1. Cu4Zn4Al (space group I4/mmm, tetragonal): PET-MAD-S 1.6 (machine-learned potential) Voigt–Reuss–Hill shear modulus 40.34 GPa, VRH-averaged elastic modulus E 108.1 GPa, C11 202.7 GPa, C12 44.02 GPa, C13 95.30 GPa, C33 141.8 GPa
2. Sn2PbCdTe4 (space group Cmmm, orthorhombic): PET-OMAD-S (machine-learned potential) Voigt–Reuss–Hill shear modulus 20.11 GPa, VRH-averaged elastic modulus E 52.22 GPa, maximum zone-centre vibrational frequency of the computational cell 122.5 1/cm, ΔH_mix relative to Pb3CdTe4 (Cmmm) and Sn3CdTe4 (Cmmm) -5.445 meV/atom, Poisson's ratio (Hill) 0.299, longitudinal acoustic velocity (polycrystalline average) 3.100 km s⁻¹
3. LaCoPdSb2 (space group P4/nmm, tetragonal): MACE-MPA-0 (machine-learned potential) Voigt–Reuss–Hill shear modulus 28.80 GPa, VRH-averaged elastic modulus E 78.05 GPa, C11 130.4 GPa, C12 61.92 GPa, C13 74.56 GPa, C33 127.0 GPa
4. Zn2AgF5 (space group Cmcm, orthorhombic): GGA-PBEsol Voigt–Reuss–Hill shear modulus 18.74 GPa, VRH-averaged elastic modulus E 51.82 GPa, maximum zone-centre vibrational frequency of the computational cell 454.8 1/cm, Poisson's ratio (Hill) 0.383, longitudinal acoustic velocity (polycrystalline average) 4.293 km s⁻¹, polycrystalline shear wave velocity 1.871 km s⁻¹
5. Hf4Zr3C2N5 (space group I4mm, tetragonal): SevenNet-0 (machine-learned potential) Voigt–Reuss–Hill shear modulus 115.4 GPa, VRH-averaged elastic modulus E 300.3 GPa, C11 395.9 GPa, C12 212.6 GPa, C13 141.7 GPa, C33 480.9 GPa
6. Hg2ZnSeTe2 (space group Cm, monoclinic): PET-OMat-S+D3(BJ) (machine-learned potential) Voigt–Reuss–Hill shear modulus 15.53 GPa, VRH-averaged elastic modulus E 41.74 GPa, Poisson's ratio (Hill) 0.344, longitudinal acoustic velocity (polycrystalline average) 3.009 km s⁻¹, polycrystalline shear wave velocity 1.468 km s⁻¹, elastic Debye temperature θD 156.7 K
7. La2PtPdAsP (space group Cm, monoclinic): MACE-MPA-0 (machine-learned potential) Voigt–Reuss–Hill shear modulus 35.77 GPa, VRH-averaged elastic modulus E 95.78 GPa, maximum zone-centre vibrational frequency of the computational cell 275.4 1/cm, ΔH_mix relative to La2PtPdP2 (P-6m2) and La2PtPdAs2 (P-6m2) 0.302 meV/atom, Poisson's ratio (Hill) 0.339, longitudinal acoustic velocity (polycrystalline average) 4.133 km s⁻¹
8. Mg6Se2STe3 (space group P31m, trigonal): PET-MAD-S 1.6 (machine-learned potential) Voigt–Reuss–Hill shear modulus 15.10 GPa, VRH-averaged elastic modulus E 40.45 GPa, maximum zone-centre vibrational frequency of the computational cell 330.2 1/cm, ΔH_mix relative to Mg2SeTe (P3m1) and Mg2STe (P3m1) -1.145 meV/atom, Poisson's ratio (Hill) 0.339, longitudinal acoustic velocity (polycrystalline average) 4.267 km s⁻¹
9. SrPdNiGa5 (space group Imm2, orthorhombic): PET-OMat-S (machine-learned potential) Voigt–Reuss–Hill shear modulus 30.93 GPa, VRH-averaged elastic modulus E 80.77 GPa, Poisson's ratio (Hill) 0.306, longitudinal acoustic velocity (polycrystalline average) 4.058 km s⁻¹, polycrystalline shear wave velocity 2.147 km s⁻¹, elastic Debye temperature θD 269.7 K
10. Cr2NiB2 (space group Immm, orthorhombic): MACE-MPA-0 (machine-learned potential) Voigt–Reuss–Hill shear modulus 169.2 GPa, VRH-averaged elastic modulus E 421.4 GPa, Poisson's ratio (Hill) 0.245, longitudinal acoustic velocity (polycrystalline average) 8.453 km s⁻¹, polycrystalline shear wave velocity 4.913 km s⁻¹, elastic Debye temperature θD 788.2 K
11. V4MoRh5 (space group P4/mmm, tetragonal): PET-OMat-S (machine-learned potential) Voigt–Reuss–Hill shear modulus 100.3 GPa, VRH-averaged elastic modulus E 261.3 GPa, C11 400.9 GPa, C12 88.87 GPa, C13 167.6 GPa, C33 336.1 GPa
12. In6Al2PtO8 (space group Fm-3m, cubic): r²SCAN Voigt–Reuss–Hill shear modulus 63.18 GPa, VRH-averaged elastic modulus E 165.9 GPa, C11 266.4 GPa, C12 88.48 GPa, C44 50.09 GPa, Poisson's ratio (Hill) 0.313